Compound & Symmetry & Case & Theory & Remark & Result & lab value \\
\hline
CuAu2Sn4 intermetallic & #12 & - & PBEsol & - & formation energy -0.16 eV per atom & - \\
WTa6 intermetallic & #139 & - & PBEsol & - & volume 17.3 Å³ per atom & - \\
Ag2CdGeTe3Se & Cm & - & HSE06 & - & formation energy -0.29 eV per atom & - \\
LaYBi2 intermetallic & #123 & - & HSE06 & - & volume 34.0 Å³ per atom & - \\
palladium germanide Pd2Ge & #129 & -1.2% equibiaxial strain in (001) & SG4 & - & density of states within about 0.2 eV of the Fermi level 0.171 states/eV per atom; energy relative to the unstrained cell 3.777 meV/atom; mean in-plane stress, positive in tension -3.407 GPa & - \\
InSbTe2 & #12 & - & HSE06 & - & density 5.439 g/cm³; mean distance to the nearest neighbour 2.861 Å; lattice constant a 18.69 Å; lattice constant b 4.259 Å; lattice constant c 7.555 Å; β of the conventional cell 93.05 ° & - \\
barium lutetium bismuth oxide Ba2LuBiO6 & #12 & - & PBEsol & - & energy relative to the R-3 structure -0.19 meV/atom & - \\
CsLiInBi intermetallic & #160 & - & r2SCAN & - & elastic Debye temperature 139.2 K & - \\
copper niobium selenide CuNbSe3 & #148 & - & r2SCAN & doubtful: two programs disagree under PBEsol & refractive index at 589 nm 2.696 & - \\
Li2AgIn intermetallic & #216 & - & vdW-DF-cx & - & density of states within about 0.2 eV of the Fermi level 0.325 states/eV per atom; mean Fermi velocity 10.30 10⁵ m/s; shear modulus (Hill average) 22.06 GPa; Young's modulus (Hill average) 57.82 GPa; elastic constant C11 60.95 GPa; elastic constant C12 45.83 GPa & - \\
As4Te3 & #166 & - & rev-vdW-DF2 & - & volume 26.1 Å³ per atom & - \\
spinel CuRh2S4 & Fd-3m & - & SCAN+rVV10 & - & calculated band gap 0.00 eV & band gap 0 eV (a metal, no gap) \\
strontium tin oxide Sr2SnO4 & #14 & +1.6% strain along the [010] axis, no transverse cell relaxation & PBEsol & - & electron effective mass 0.38 electron masses & - \\
beryllium mercury telluride BeHg4Te5 & #82 & +0.8% equibiaxial strain in (001) & r2SCAN & - & lattice constant a 10.15 Å; lattice constant c 6.333 Å; density 7.384 g/cm³; mean distance to the nearest neighbour 2.657 Å; shortest distance from Te to its first shell of neighbours 2.476 Å; longest distance from Te to its first shell of neighbours 2.839 Å & - \\
γ-MnS & #186 & under 3 GPa & PBEsol & not the ground state & magnetic moment 2.33 μB per atom & - \\
Sn3Ge12Si & R3m & +1.6% biaxial strain in the (0001) plane & PBEsol & - & mean in-plane stress, positive in tension 2.104 GPa & - \\